First-principles data

With DFT-r2SCAN, we obtain for Cu3BaO4 (Cmmm) (+4.5% strain along the [001] axis, no transverse cell relaxation) a mean distance to the nearest neighbour of 2.041 Å and a longest distance from Cu to its first shell of neighbours of 1.937 Å. With DFT-r2SCAN, we obtain for CaCdGe (P4/nmm) (on the lattice of CaMgGe) a mean distance to the nearest neighbour of 2.915 Å and a mean distance from the Cd site to its 12 nearest neighbours of 3.084 Å. With HSE06+D3, we obtain for SrOBr (C2/m) (cell parameters taken from CaOBr) a mean distance to the nearest neighbour of 2.296 Å and a mean distance from the Sr site to its 4 nearest neighbours of 2.520 Å. With DFT-r2SCAN, we obtain for Ag2ZnBr4 (I-4) (on the lattice of Ag2ZnCl4) a mean distance to the nearest neighbour of 2.454 Å and a mean distance from the Br site to its 3 nearest neighbours of 2.553 Å. Calculations on PdPtLa2P2 (P-6m2) (+2% biaxial strain parallel to (0001), zero out-of-plane strain) with DFT-r2SCAN yield a mean distance to the nearest neighbour of 2.741 Å, a shortest distance from Pt to its first shell of neighbours of 2.502 Å and a longest distance from Pt to its first shell of neighbours of 2.502 Å. Calculations on D022 Ni3V (I4/mmm) (strained +1.12% in shear between [100] and [001]) with DFT-r2SCAN yield a mean distance to the nearest neighbour of 2.467 Å, a shortest distance from Ni to its first shell of neighbours of 2.467 Å and a longest distance from Ni to its first shell of neighbours of 2.509 Å. With DFT-r2SCAN, we obtain for MoP (P-6m2) (+1.5% shear strain between [0001] and [11-20]) a mean distance to the nearest neighbour of 2.438 Å, a shortest distance from Mo to its first shell of neighbours of 2.438 Å and a longest distance from Mo to its first shell of neighbours of 2.469 Å. Calculations on Ga3Al2P2Sb3 (R3m) (on the lattice of Ga3Al2P2As3) with DFT-r2SCAN yield a mean distance to the nearest neighbour of 2.369 Å and a mean distance from the Sb site to its 4 nearest neighbours of 2.487 Å. With DFT-r2SCAN, we obtain for calcium metaniobate (CaNb2O6) (C2/m) (+1% biaxial strain parallel to (001), zero out-of-plane strain) a mean distance to the nearest neighbour of 1.919 Å, a shortest distance from O to its first shell of neighbours of 1.806 Å and a longest distance from O to its first shell of neighbours of 2.232 Å. Calculations on VTe4 (P4/mcc) (cell parameters taken from TaTe4) with DFT-r2SCAN yield a mean distance to the nearest neighbour of 2.823 Å and a mean distance from the V site to its 8 nearest neighbours of 2.823 Å. With DFT-r2SCAN, we obtain for VZr2B4 (Immm) (+2.4% biaxial strain parallel to (001), zero out-of-plane strain) a mean distance to the nearest neighbour of 2.062 Å, a shortest distance from B to its first shell of neighbours of 1.733 Å and a longest distance from B to its first shell of neighbours of 1.811 Å. With DFT-r2SCAN, we obtain for Ag3CdPt6 (Pm) (+2.25% biaxial strain parallel to (010), zero out-of-plane strain) a mean distance to the nearest neighbour of 2.811 Å, a shortest distance from Cd to its first shell of neighbours of 2.811 Å and a longest distance from Cd to its first shell of neighbours of 2.948 Å. With DFT-r2SCAN, we obtain for Ga8PAs3Sb4 (R3m) (cell parameters taken from Al8PAs3Sb4) a mean distance to the nearest neighbour of 2.519 Å and a mean distance from the Ga site to its 4 nearest neighbours of 2.559 Å. With DFT-r2SCAN, we obtain for Co2N (Pnnm) (+3.6% shear strain between [001] and [100]) a mean distance to the nearest neighbour of 1.862 Å, a shortest distance from Co to its first shell of neighbours of 1.862 Å and a longest distance from Co to its first shell of neighbours of 1.892 Å. With DFT-r2SCAN, we obtain for V3ZrB4 (Pmm2) (cell parameters taken from ZrTa3B4) a mean distance to the nearest neighbour of 2.115 Å and a mean distance from the V site to its first shell of neighbours of 2.372 Å. With DFT-r2SCAN, we obtain for BiAgSrBa (F-43m) (cell parameters taken from BaCaAgBi) a mean distance to the nearest neighbour of 3.489 Å and a mean distance from the Sr site to its 8 nearest neighbours of 3.489 Å.